First-principles data

DFT-HSE06 gives the Be-N pair (Be<sub>C</sub>–N<sub>C</sub>) in C in Fd-3m (minimum-energy configuration at every charge state) a change in defect formation energy at -1.5% volumetric strain under hydrostatic deformation, charge state -1, Fermi level at the VBM of 130 meV, a change in defect formation energy at +1.5% volumetric strain under hydrostatic deformation, charge state -1, Fermi level at the VBM of -131 meV, a formation energy shift for q = -1 at E<sub>F</sub> = E<sub>V</sub> under -2% in-plane biaxial strain on (001), energetically preferred orientation of 145 meV, a formation energy shift for q = -1 at E<sub>F</sub> = E<sub>V</sub> under +2% in-plane biaxial strain on (001), energetically preferred orientation of -575 meV, a ΔE<sub>form</sub> (-1% strain, uniaxial stress ∥ [110], q = -1, E<sub>F</sub> at VBM, most stable orientation) of 17 meV and a ΔE<sub>form</sub> (+1% strain, uniaxial stress ∥ [110], q = -1, E<sub>F</sub> at VBM, most stable orientation) of -145 meV.